Computed values

| crystal | system | theory | remark | result |
|---|---|---|---|---|
| substitutional Sc on one Al site 1.1 Å below the Al-terminated Al3Ta(110) surface | - | rev-vdW-DF2 | this method missed its lab check on pure metals | substitution energy E_sub (Sc on the Al site, elemental solid reference states) 0.48 eV; segregation energy ΔE_seg referenced to a like site 4.0 Å beneath the surface (negative values favour this site) -0.11 eV |
| Ge on Ta's site in amorphous Ir45Ta55 | mean over sites | r2SCAN | not checked against measurements; a learned potential made the glass; only 2 sites gave a value | substitutional formation energy referenced to bulk Ge and bulk Ta 0.03 eV |
| Nb in place of one Rh atom 2.3 Å below the Al/Rh-terminated RhAl(110) surface | - | RPBE on rescaled rev-vdW-DF2 geometries | the same calculation in rev-vdW-DF2 missed its lab check on pure metals | substitution energy E_sub (Nb on the Rh site, elemental solid reference states) 2.48 eV; segregation energy ΔE_seg referenced to a like site 4.3 Å beneath the surface (negative values favour this site) -0.61 eV |
| Si-terminated C49-TiSi2(021) with one Ti atom 4.2 Å below the surface replaced by W | axes a < c < b | BEEF-vdW on rescaled rev-vdW-DF2 geometries | the same calculation in rev-vdW-DF2 missed its lab check on pure metals; the real surface would probably be partly covered by its own adatoms | substitution energy E_sub (W on the Ti site, elemental solid reference states) 1.36 eV; segregation energy ΔE_seg referenced to a like site 4.5 Å beneath the surface (negative values favour this site) -0.11 eV |
| I in place of one Si atom 4.5 Å below the Si-terminated hexagonal MoSi2(10-11) surface | - | BEEF-vdW on rescaled rev-vdW-DF2 geometries | the same calculation in rev-vdW-DF2 missed its lab check on pure metals | formation energy of substitutional I on the Si site relative to HI(g) − 1/2 H2(g) and Si(s) 4.71 eV |
| ferromagnetic Ni(111) surface with one top-plane Ni atom replaced by H | H sits at the side of the vacancy, whose formation is included | BEEF-vdW on rescaled rev-vdW-DF2 geometries | the same calculation in rev-vdW-DF2 missed its lab check on pure metals; metastable, as the impurity lies lower away from the site | E_subst(H_Ni) relative to ½ H2(g) and ferromagnetic Ni(s) 0.76 eV; segregation energy ΔE_seg referenced to a like site 4.0 Å beneath the surface (negative values favour this site) -0.77 eV |
| Nb substituting for one Si atom at a depth of 5.0 Å in Ni/Si-terminated NiSi(010) | axes b < a < c | RPBE on rescaled rev-vdW-DF2 geometries | the same calculation in rev-vdW-DF2 missed its lab check on pure metals | substitution energy E_sub (Nb on the Si site, elemental solid reference states) 1.85 eV |
| H in place of one Ru atom in the top plane of the Al/Ru-terminated RuAl(110) surface | H sits at the side of the vacancy, whose formation is included | rev-vdW-DF2 | this method missed its lab check on pure metals | E_f(H_Ru) with μ_H = ½ E(H2, g) and μ_Ru from bulk Ru -0.24 eV; segregation energy ΔE_seg referenced to a like site 4.2 Å beneath the surface (negative values favour this site) -1.78 eV |
| Mg substituting for one Ru atom in the outermost plane of stepped Ru(10-15) | - | BEEF-vdW on rescaled rev-vdW-DF2 geometries | the same calculation in rev-vdW-DF2 missed its lab check on pure metals | substitution energy E_sub (Mg on the Ru site, elemental solid reference states) -1.29 eV; segregation energy ΔE_seg referenced to a like site 3.9 Å beneath the surface (negative values favour this site) -1.70 eV |
| B in place of one Ti atom 0.8 Å below the Si/Ti-terminated TiSi(210) surface | axes b < c < a, B relaxes off the site | rev-vdW-DF2 | this method missed its lab check on pure metals | substitution energy of B for Ti (B referenced to gas-phase BH3 minus 3/2 H2, Ti to solid Ti) 1.99 eV; segregation energy ΔE_seg referenced to a like site 5.1 Å beneath the surface (negative values favour this site) -0.67 eV |
| Sc substituting for one Si atom at a depth of 4.4 Å in Co/Si-terminated CoSi(100) | - | BEEF-vdW on rescaled rev-vdW-DF2 geometries | the same calculation in rev-vdW-DF2 missed its lab check on pure metals; the clean slab may be magnetic | substitution energy E_sub (Sc on the Si site, elemental solid reference states) 0.84 eV |
| Sn substituting for one Ti atom at a depth of 1.1 Å in Si/Ti-terminated Ti5Si3(0001) | - | r2SCAN+rVV10 on rescaled rev-vdW-DF2 geometries | the same calculation in rev-vdW-DF2 missed its lab check on pure metals; the slab may have a lower magnetic state; metastable, as a structure with a displaced host atom lies over 1 eV lower | ΔE_sub for host + α-Sn(s) → Sn-substituted host + Ti(s) 2.33 eV; segregation energy ΔE_seg referenced to a like site 3.8 Å beneath the surface (negative values favour this site) -0.56 eV |
| Pd in place of one Si atom in the top plane of the Si-terminated Mo3Si(110) surface | - | rev-vdW-DF2 | this method missed its lab check on pure metals | substitution energy E_sub (Pd on the Si site, elemental solid reference states) 1.35 eV; segregation energy ΔE_seg referenced to a like site 3.2 Å beneath the surface (negative values favour this site) 0.06 eV |
| substitutional Be on the Ni site in amorphous Ni55W45 | mean over sites | r2SCAN | not checked against measurements; a learned potential made the glass | substitutional formation energy referenced to bulk Be and bulk Ni -0.31 eV |
| one sulfur atom incorporated on the cobalt sublattice of CoSi2 at 1.9 Å below the Co/Si-terminated (110) face | - | rev-vdW-DF2 | this method missed its lab check on pure metals; metastable, as the impurity lies over 1 eV lower away from the site | ΔE_subst with H2S(g) → S + H2(g) as the S source and ferromagnetic Co(s) as the Co sink 1.74 eV; segregation energy ΔE_seg referenced to a like site 3.8 Å beneath the surface (negative values favour this site) -0.15 eV |
| substitutional Y on the W site in amorphous W50Si20N30 | mean over sites | r2SCAN | not checked against measurements; a learned potential made the glass; the glass settled further at some sites | substitutional formation energy referenced to bulk Y and bulk W -0.52 eV |
| Ag on Ir's site in amorphous Ir45Ta55 | mean over sites | PBEsol on r2SCAN geometries | not checked against measurements; a learned potential made the glass; only 2 sites gave a value | substitutional formation energy referenced to bulk Ag and bulk Ir 1.74 eV |
| substitutional Na on the Nb site in amorphous NbN | mean over sites | PBEsol on r2SCAN geometries | not checked against measurements; a learned potential made the glass | substitutional formation energy referenced to bulk Na and bulk Nb 1.89 eV |
| substitutional Nb atom in the top layer of Cu(110) | - | BEEF-vdW on rescaled rev-vdW-DF2 geometries | the same calculation in rev-vdW-DF2 missed its lab check on pure metals | substitution energy E_sub (Nb on the Cu site, elemental solid reference states) 2.12 eV; segregation energy ΔE_seg referenced to a like site 3.7 Å beneath the surface (negative values favour this site) 0.91 eV |
| Zn in place of one Zr atom 4.3 Å below the Si-terminated ZrSi2(021) surface | axes c < a < b | BEEF-vdW on rescaled rev-vdW-DF2 geometries | the same calculation in rev-vdW-DF2 missed its lab check on pure metals; not fully relaxed | substitution energy E_sub (Zn on the Zr site, elemental solid reference states) 4.39 eV; segregation energy ΔE_seg referenced to a like site 4.6 Å beneath the surface (negative values favour this site) 0.31 eV |
| substitutional Mg at a lattice site 2.2 Å below the stepped Rh(211) surface | - | BEEF-vdW on rescaled rev-vdW-DF2 geometries | the same calculation in rev-vdW-DF2 missed its lab check on pure metals | substitution energy E_sub (Mg on the Rh site, elemental solid reference states) -1.10 eV; segregation energy ΔE_seg referenced to a like site 4.5 Å beneath the surface (negative values favour this site) -0.42 eV |
| substitutional Ir on one Si site 3.0 Å below the Si-terminated NiSi2(111) surface | - | rev-vdW-DF2 | this method missed its lab check on pure metals | substitution energy E_sub (Ir on the Si site, elemental solid reference states) 0.25 eV; segregation energy ΔE_seg referenced to a like site 4.6 Å beneath the surface (negative values favour this site) 0.34 eV |
| Ir in place of one Si atom 1.9 Å below the Si-terminated TaSi2(10-12) surface | - | rev-vdW-DF2 | this method missed its lab check on pure metals | substitution energy E_sub (Ir on the Si site, elemental solid reference states) 0.70 eV; segregation energy ΔE_seg referenced to a like site 4.2 Å beneath the surface (negative values favour this site) -0.55 eV |
| δ-Ni2Si(100) slab in which one Ni atom 3.8 Å below the Ni-terminated surface is replaced by Zr | axes b < a < c | RPBE on rescaled rev-vdW-DF2 geometries | the same calculation in rev-vdW-DF2 missed its lab check on pure metals; the clean slab may be magnetic; a whole plane shifted sideways, so it may depend on the slab's size | reaction energy for substituting Zr for Ni, consuming solid Zr and forming ferromagnetic solid Ni 1.01 eV |
| Rh substituting for one Ir atom at a depth of 4.4 Å in Al/Ir-terminated IrAl(110) | - | r2SCAN+rVV10 on rescaled rev-vdW-DF2 geometries | the same calculation in rev-vdW-DF2 missed its lab check on pure metals | substitution energy E_sub (Rh on the Ir site, elemental solid reference states) -0.19 eV |
| H substituting for one Ti atom 4.2 Å below the (100) surface of TiN | H sits at the side of the vacancy, whose formation is included | BEEF-vdW on rescaled rev-vdW-DF2 geometries | the same calculation in rev-vdW-DF2 missed its lab check on pure metals; run without spin, though it may be magnetic | E_f(H_Ti) with μ_H = ½ E(H2, g) and μ_Ti from bulk Ti 3.60 eV |
| Si-terminated IrSi(011) with one Si atom in the surface plane replaced by Ir | axes b < a < c | rev-vdW-DF2 | this method missed its lab check on pure metals | substitution energy E_sub (Ir on the Si site, elemental solid reference states) 2.69 eV |
| substitutional Pt on the Zr site in amorphous Ru50Zr50 | mean over sites | r2SCAN | not checked against measurements; a learned potential made the glass; only 1 site gave a value | substitutional formation energy referenced to bulk Pt and bulk Zr 0.51 eV |
| Na on Ta's site in amorphous Ta4N | mean over sites | RPBE on r2SCAN geometries | not checked against measurements; a learned potential made the glass | substitutional formation energy referenced to bulk Na and bulk Ta 2.74 eV |
| Nb in place of one Mo atom 0.7 Å below the stepped Mo(321) surface | - | r2SCAN+rVV10 on rescaled rev-vdW-DF2 geometries | the same calculation in rev-vdW-DF2 missed its lab check on pure metals | substitution energy E_sub (Nb on the Mo site, elemental solid reference states) -0.56 eV; segregation energy ΔE_seg referenced to a like site 4.0 Å beneath the surface (negative values favour this site) -0.15 eV |
| substitutional La on the Ni site in amorphous Ni55W45 | mean over sites | r2SCAN | not checked against measurements; a learned potential made the glass | substitutional formation energy referenced to bulk La and bulk Ni 3.05 eV |
| one niobium atom incorporated on the tungsten sublattice of tetragonal WSi2 at 3.1 Å below the silicon-terminated (112) face | - | RPBE on rescaled rev-vdW-DF2 geometries | the same calculation in rev-vdW-DF2 missed its lab check on pure metals | substitution energy E_sub (Nb on the W site, elemental solid reference states) -0.35 eV; segregation energy ΔE_seg referenced to a like site 5.1 Å beneath the surface (negative values favour this site) -0.03 eV |